First-principles data

crystal  space group  functional  result  measured
ordered Cs0.5K1.5TeCl4I2  #115  r²SCAN  onset of the high-absorption region (α ≥ 10/μm) 2.345 eV; reflectance at 589 nm 21.36 %; refractive index n (λ = 589 nm) 2.719; optical extinction coefficient at a wavelength of 589 nm 0.004; refractive index n (λ = 193 nm) 1.293; optical extinction coefficient at a wavelength of 193 nm 0.335  -
Ca3Mo2O10Pb  #25  rev-vdW-DF2  onset of the high-absorption region (α ≥ 10/μm) 2.777 eV; reflectance at 589 nm 15.77 %; refractive index n (λ = 589 nm) 2.317; optical extinction coefficient at a wavelength of 589 nm 0.000; refractive index n (λ = 193 nm) 2.200; optical extinction coefficient at a wavelength of 193 nm 1.232  -
ZnCd4Se2S3  C2  PBEsol  onset of the high-absorption region (α ≥ 10/μm) 2.603 eV; reflectance at 589 nm 23.03 %; refractive index n (λ = 589 nm) 2.805; optical extinction coefficient at a wavelength of 589 nm 0.313; refractive index n (λ = 193 nm) 1.936; optical extinction coefficient at a wavelength of 193 nm 1.667  -
O2Se  #26  r2SCAN+D3(BJ)  onset of the high-absorption region (α ≥ 10/μm) 4.460 eV; reflectance at 589 nm 13.64 %; refractive index n (λ = 589 nm) 2.171; optical extinction coefficient at a wavelength of 589 nm 0.000; refractive index n (λ = 193 nm) 2.263; optical extinction coefficient at a wavelength of 193 nm 1.368  O2Se (P42/mbc): refractive index = 1.76 (at 589 nm)
ordered Zn0.5Cd0.5SnO3  #155  r²SCAN  onset of the high-absorption region (α ≥ 10/μm) 3.483 eV; reflectance at 589 nm 14.37 %; refractive index n (λ = 589 nm) 2.220; optical extinction coefficient at a wavelength of 589 nm 0.037; refractive index n (λ = 193 nm) 2.301; optical extinction coefficient at a wavelength of 193 nm 0.601  -
AsO4Sc  #14  HSE06  onset of the high-absorption region (α ≥ 10/μm) 5.238 eV; reflectance at 589 nm 11.66 %; refractive index n (λ = 589 nm) 2.037; optical extinction coefficient at a wavelength of 589 nm 0.000; refractive index n (λ = 193 nm) 2.403; optical extinction coefficient at a wavelength of 193 nm 0.559  -
CaH2  #225  HSE06  onset of the high-absorption region (α ≥ 10/μm) 4.672 eV; reflectance at 589 nm 9.450 %; refractive index n (λ = 589 nm) 1.888; optical extinction coefficient at a wavelength of 589 nm 0.000; refractive index n (λ = 193 nm) 1.493; optical extinction coefficient at a wavelength of 193 nm 1.021  -
Mg2Cd2HgSSe4  Pm  PBEsol  onset of the high-absorption region (α ≥ 10/μm) 2.323 eV; reflectance at 589 nm 23.38 %; refractive index n (λ = 589 nm) 2.802; optical extinction coefficient at a wavelength of 589 nm 0.416; refractive index n (λ = 193 nm) 2.081; optical extinction coefficient at a wavelength of 193 nm 1.603  -
Bi3O2S4Sb  #8  GW (G0W0 from r2SCAN)  onset of the high-absorption region (α ≥ 10/μm) 2.584 eV; reflectance at 589 nm 32.50 %; refractive index n (λ = 589 nm) 3.652; optical extinction coefficient at a wavelength of 589 nm 0.003; refractive index n (λ = 193 nm) 1.335; optical extinction coefficient at a wavelength of 193 nm 2.064  -
ordered Cd0.2Hg0.2Mg0.5Zn0.1Se  #6  PBEsol  onset of the high-absorption region (α ≥ 10/μm) 2.506 eV; reflectance at 589 nm 23.23 %; refractive index n (λ = 589 nm) 2.829; refractive index n (λ = 193 nm) 2.156; optical extinction coefficient at a wavelength of 193 nm 1.698  -
zircon LuO4V  -  r²SCAN  onset of the high-absorption region (α ≥ 10/μm) 3.995 eV; reflectance at 589 nm 15.17 %; refractive index n (λ = 589 nm) 2.276; optical extinction coefficient at a wavelength of 589 nm 0.000; refractive index n (λ = 193 nm) 2.278; optical extinction coefficient at a wavelength of 193 nm 1.088  -
H3HgP  #11  r²SCAN  onset of the high-absorption region (α ≥ 10/μm) 2.674 eV; reflectance at 589 nm 18.95 %; refractive index n (λ = 589 nm) 2.542; optical extinction coefficient at a wavelength of 589 nm 0.000; refractive index n (λ = 193 nm) 1.333; optical extinction coefficient at a wavelength of 193 nm 0.923  -